formula & symmetry & system & method & remark & A_iso(¹³C) [MHz] & dipolar ¹³C hyperfine coupling constant T (A∥ = a_iso + 2T) [MHz] & net spin within the atom's Voronoi cell [electrons] \\
\hline
3C-silicon carbide & F-43m & F_C center, 3C polytype, charge +2, spin 1/2, about C3v symmetry, nucleus: C with 4 Si at 1.88 to 1.89 Å, 6.56 Å from the atom with the most spin, mean of 3 alike & PBEsol on HSE06 geometries & probably depends on the cell's size & 11.6 & 0.04 & 0.002 \\